Simulation summary

| Crystal | Symmetry | Theory | Convex hull distance ΔE_hull [meV/atom] | Cohesive energy [eV per atom] | Crystallographic density D_x [g cm⁻³] | ΔE_f with SOC [eV per atom] |
|---|---|---|---|---|---|---|
| Ra2Al2O5 | Ima2, #46 | r2SCAN | 210 | 5.63 | 7.41 | -2.935 |